{"compound": "B2 VRu", "space_group": "Pm-3m", "method": "r2SCAN+rVV10", "formation energy per atom [eV per atom]": -0.3}
{"compound": "strontium palladium oxide (SrPdO2)", "space_group": "P4/mmm", "system": "(101) surface plane", "method": "r²SCAN", "surface energy γ [J/m2]": 1.2}
{"compound": "scandium ruthenium carbide (ScRu3C)", "space_group": "Pm-3m", "system": "(110) surface plane", "method": "r²SCAN", "surface energy γ [J/m2]": 2.7}
{"compound": "half-Heusler YPdBi", "space_group": "F-43m", "method": "r2SCAN+rVV10", "cell volume per atom [Å3/atom]": 25}